DFT results

Ac2GeI2 (R-3m) was studied in r2SCAN+rVV10, where its density equals 6.29 g/cm³, its energy above competing phases equals -19 meV/atom and its cohesive energy equals 4.39 eV/atom.
Within r2SCAN+rVV10, Sr2CuSbI2 (R3m) is found to have a formation energy of -1.36 eV/atom.
ZrTi2H3 (R-3m) was studied in r²SCAN, where its largest atomic moment equals 0.32 μB, its magnetisation equals 0.17 T, its size of the spin polarisation at Fermi level equals 80 % and its lead of parallel spins over the best other order equals 20 meV per magnetic atom.
RhAu3Sn4 (P2/m) was studied in r2SCAN+rVV10, where its width of the hyperbolic range of photon energy equals 0.00 eV, its chroma C* equals 5, its lightness L* equals 86, its redness a* equals -1, its yellowness b* equals 5 and its least plasma energy over polarisations equals 5.20 eV.
Within r2SCAN+rVV10, NiTeO4 (P21/c) is found to have a formation energy of -1.19 eV/atom.
RaHBr (Pnma) was studied in r²SCAN, where its volume equals 27.3 Å³/atom.
Ac3GaO6 (R-3) (no spin) was studied in r²SCAN, where its volume equals 17.1 Å³/atom.
Within r²SCAN, NaY(CO3)2 (sodium yttrium carbonate) (Pmc21) is found to have a volume of 11.2 Å³/atom.
Within PBEsol, CaRhH3 (Pm-3m) is found to have a density of 5.13 g/cm³ and a states at Fermi level of 0.17 per eV per atom.
NaFeF3 (Cc) was studied in r2SCAN+U, where its magnetic moment equals 0.00 μB/atom.
Li2SrGeO4 (lithium strontium germanate) (I-42m) was studied in HSE06, where its theoretical band gap equals 6.08 eV.
Within r²SCAN, NaSbBr2F2 (C2/c) is found to have a volume of 22.7 Å³/atom.
Within r2SCAN+rVV10, LiCuSb2S4 (Pmn21) is found to have a density of 4.34 g/cm³ and a cohesive energy of 3.51 eV/atom.
Within r²SCAN, CdUO4 (cadmium uranate) (Cmmm) is found to have an electronic permittivity by r2SCAN of 4.86.
KNbCl6 (F-43m) was studied in DD-r2SCANH with spin-orbit coupling, where its theoretical band gap equals 4.49 eV.
LaCl3 (lanthanum chloride) (Pm-3m) was studied in r2SCAN, of the electrons alone, at long wavelengths, where its birefringence equals 0.000 and its refractive index equals 1.960. Experiment gives LaCl3 (hexagonal, P63/m) a refractive index of 1.9.